First-principles data

| formula | space group | functional | result |
|---|---|---|---|
| MoP2 | P-6m2 | DFT (r2SCAN) | average volume per atom 16 Å³ per atom |
| RbTl4Te3 | P4/mmm | r2SCAN+rVV10 | formation enthalpy -0.4 eV atom⁻¹ |
| YTiVO6 | P21/c | DFT (r2SCAN) | mass per unit volume 4.74 g/cm^3; atomisation energy per atom 6.62 eV atom⁻¹ |
| LiRuIn2 | Fm-3m | DFT (r2SCAN) | average interband ε_2 from 800 to 2500 nm 25.3; mean absorption cross section per unit volume of a small sphere in water at wavelengths from 700 to 1350 nm 5.9 μm² per μm³; mean absorption cross section per unit volume of a small sphere in water at wavelengths from 400 to 700 nm 26.5 μm² per μm³ |